Computed values

## amorphous Ga-Zn oxide (Ga:Zn = 1:5), O atom (neighbours Zn at 1.95 Å (which has 5 O), Zn at 1.98 Å (4 O), Zn at 1.99 Å (4 O), Zn at 2.02 Å (4 O)), defect-free, quenched sample 3, 1 eV broadening, energy scale calibrated to ZnO's measured peak
r2SCAN with a full core hole results
remark: such values missed their lab check; a learned potential made the glass
O K-edge absorption threshold (taken at a cross-section of 0.25 Mb): 531.83 eV
O K-edge XAS centroid (528–548 eV): 538.94 eV
oxygen K-edge absorption peak energy (1st of 3 peaks): 534.7 eV
hν at the 2nd of 3 O K-edge absorption maxima: 539.6 eV
O K-edge photoabsorption peak location (no. 3 of 3): 547.0 eV

## amorphous In-Ga-Zn oxide (In:Ga:Zn = 1:4:1), Ga atom (bonded to 5 O; to 4 O without the defect; 2.41 Å from the defect) at interstitial H (charge -1; as a hydroxyl; nearest metals Ga at 2.4 Å, Ga at 2.4 Å, Ga at 2.5 Å, In at 2.6 Å and Ga at 2.8 Å)
DFT (r2SCAN) results
remark: not checked against measurements; a learned potential made the glass; metals trap two of the electrons, and in HSE06 such forms are almost never as stable as charge +1; includes a lasting rearrangement of the glass; without the cell's charged background, about 0.2 eV higher per unit of positive charge; with the core hole its sign may differ
initial-state Ga 1s core-level binding energy shift relative to the Ga average in the defect-free film: 0.00 eV
Ga 1s binding energy shift in the initial-state approximation, relative to the same atom without the defect: -0.45 eV

## a-Ga-Zn-O (cation ratio Ga:Zn = 2:1), O atom (bonded to 2 Ga and 1 Zn; 3.60 Å from the defect) at interstitial H (charge -1; as a hydroxyl; nearest metals Ga at 2.4 Å, Zn at 2.4 Å, Zn at 2.5 Å, Ga at 3.0 Å and Ga at 3.4 Å)
DFT (r2SCAN) results
remark: such values missed their lab check; a learned potential made the glass; metals trap two of the electrons; includes a lasting rearrangement of the glass; the sign means little, as η is near 1
¹⁷O quadrupolar coupling constant C_Q: -4.50 MHz
EFG asymmetry parameter η: 0.96

## HfZrO4 (Pc), vacancy of O next to interstitial H, on the O site with 1 Hf + 2 Zr neighbours at a mean 2.11 Å, net spin 0 μB at charge -1 and 1 μB at charge -2, in a metastable form at charge -1
DFT (r2SCAN) results
remark: from an extrapolated curve; such barriers missed their lab check, and real ones can be far lower
Marcus-theory energy barrier to electron capture, initial charge -1: 0.11 eV

## Al2O3 (amorphous, bare surface), Al atom (bonded to 3 C, and to O of the surface) of intact adsorbed AlMe3, coverage 0.90 per nm²
r2SCAN+rVV10 results
remark: one small patch, and a learned potential made the glass; at best metastable, as a reacted form is lower
shortest Al–C bond length: 1.95 angstrom
length of the longest aluminum–carbon bond: 2.26 angstrom
length of the Al-O bond to the substrate: 1.80 angstrom
Δz above the uppermost heavy atom of the adsorbate-free surface: 1.8 angstrom

## (benzene)(1,3-cyclohexadiene)ruthenium adsorbed on Ru(0001), with a quarter layer of O in hcp hollows (2×2), coverage 0.99 per nm², reacted: split into RuC6H8 (on O and Ru) and C6H6 (unbound), 6 Ru-C bonds opened
rev-vdW-DF2 results
remark: not checked against measurements; other products may be lower
adsorption energy of the reacted state relative to the gas-phase molecule (negative if exothermic): -1.93 eV

## NH2- and NH-covered beta-phase Si3N4(0001) (6.0 and 6.0 per nm², respectively), C atom (in a molecule with no bond to the surface; bonded to 3 H and C; one of 6 alike) of intact adsorbed Mo(NtBu)2(NMe2)2, coverage 0.67 per nm²
r2SCAN ΔSCF on r2SCAN+rVV10 geometries results
remark: not checked against measurements
core-level C 1s binding-energy shift (relative to C bonded to 3 H and C in gaseous Mo(NtBu)2(NMe2)2): -0.43 eV
initial-state part of the C 1s shift (relative to C bonded to 3 H and C in gaseous Mo(NtBu)2(NMe2)2): 0.18 eV
final-state (screening) part of the C 1s shift (relative to C bonded to 3 H and C in gaseous Mo(NtBu)2(NMe2)2): -0.61 eV

## amorphous InGaZnO4 of low density (5.53 g/cm³), H atom (neighbours Ga at 1.66 Å (which has 3 O), Zn at 1.83 Å (3 O); nearest O at 2.65 and 2.75 Å) at an O vacancy holding one H (charge 0; as H on metal; the missing O was bonded to 1 In, 1 Ga and 1 Zn; nearest metals Ga at 1.7 Å, Zn at 2.2 Å, In at 2.6 Å, Zn at 3.1 Å and Zn at 3.5 Å)
DFT (r2SCAN) results
remark: a learned potential made the glass; this form is never the stable one in HSE06
s-channel spin population in the atom's projector augmented-wave sphere: 0.006 electrons

## Ga7AlAs8 (F-43m), interstitial H, an ordered alloy
hybrid DFT (HSE06) results
remark: a lower state may be missing
most positive stable charge state: 1 e
lowest charge state that is stable: -1 e

## Nb_Si in the outermost plane of the mixed Si/Ti-terminated C54-TiSi2(131) surface, axes a < b < c
rev-vdW-DF2 results
remark: this method missed its lab check on pure metals
formation energy of substitutional Nb on the Si site (referenced to the elemental solids): 1.44 eV
segregation energy ΔE_seg referenced to a like site 4.6 Å beneath the surface (negative values favour this site): -0.01 eV

## H-covered Ge(001)-2×1, reaction SiH3(g) + H* → SiH4(g) (abstraction by a radical) at a surface Ge atom, 2.56 nm² cell
HSE06-D3(BJ)//r2SCAN+rVV10 with a CCSD(T) cluster correction results
remark: not checked against measurements
reaction energy ΔE, separated reactants → separated products: -0.86 eV
E(adsorbed products) − E(separated reactants), before desorption: -1.16 eV
desorption energy of the gas-phase product: 0.30 eV

## Cu (Fm-3m, cubic), substitutional Mo-Mo pair on Cu sites, 108-site supercell, 3.65 Å apart, on lattice sites 3.57 Å apart, sharing 4 host neighbours
PBEsol on rescaled r2SCAN geometries results
remark: the same calculation in r2SCAN missed its lab check on indium's pairs in Cu and Ag; the interaction reaches far, so further shells and periodic images may matter
binding energy E_b (positive values indicate an attractive interaction): 0.118 eV